{"formula": "monoclinic BiCdMgK₃O₆", "sg": "C2", "case": "fixed K₃MgCoBiO₆ cell", "xc": "MS1", "computed lowest direct bandgap [eV]": 2.233}
{"formula": "scheelite NbYO₄", "case": "under uniaxial strain of -1.5% in the [001] direction", "xc": "BLYP", "computed lowest direct bandgap [eV]": 3.928, "experimental value": "unstrained NbYO4 (C2/c): band gap = 4.1 eV"}
{"formula": "4H-SnS2", "sg": "P63mc", "xc": "DFT (LDA)", "computed lowest direct bandgap [eV]": 1.369, "experimental value": "SnS2 (CdI2 type (C6), P-3m1): smallest direct gap = 2.88 eV (direct transition, optical absorption)"}
{"formula": "rhombohedral InRbO₂", "sg": "R-3m", "case": "under uniaxial strain of +1.5% in the [0001] direction", "xc": "BEEF-vdW", "computed lowest direct bandgap [eV]": 2.135}
{"formula": "trigonal LuBaO₆Br", "sg": "P312", "case": "at a pressure of 9 GPa", "xc": "hybrid DFT (HSE06)", "computed lowest direct bandgap [eV]": 3.051}
{"formula": "spinel Mg₂GeO₄", "case": "under uniaxial strain of -3% in the [001] direction", "xc": "vdW-DF2", "computed lowest direct bandgap [eV]": 2.744, "experimental value": "Mg2GeO4 (spinel, Fd-3m): optical gap = 5.1 eV (film, spectroscopic ellipsometry)"}
{"formula": "rhombohedral MoLi₃O₃F₃", "sg": "R3", "xc": "hybrid DFT (HSE06)", "computed lowest direct bandgap [eV]": 5.913}
{"formula": "triclinic ScCsGeBr₃Cl₃", "sg": "P1", "case": "fixed RbScGeBr₃Cl₃ cell", "xc": "LC-ωPBE", "computed lowest direct bandgap [eV]": 9.061}
{"formula": "hexagonal BiSeCl", "sg": "P6₃mc", "case": "fixed BiSeBr cell", "xc": "r²SCAN+D4", "computed lowest direct bandgap [eV]": 1.777}
{"formula": "trigonal ordered Mg₀.₇₅Zn₀.₂₅O", "sg": "P3m1", "case": "under biaxial strain of +0.75% in the (0001) plane", "xc": "DFT (r2SCAN)", "computed lowest direct bandgap [eV]": 2.681}
{"formula": "orthorhombic ordered AlP₀.₅Sb₀.₅", "sg": "Pmc2₁", "case": "under uniaxial strain of +1.2% in the [001] direction", "xc": "hybrid DFT (HSE06)", "computed lowest direct bandgap [eV]": 1.485}
{"formula": "orthorhombic Sn₂CaSe₃", "sg": "Immm", "case": "under +0.75% shear between [001] and [010]", "xc": "hybrid DFT (HSE06)", "remark": "doubtful: the cell may not be fully relaxed", "computed lowest direct bandgap [eV]": 1.016, "elastic strain energy [meV/atom]": 0.075, "σ_shear [GPa]": 0.140}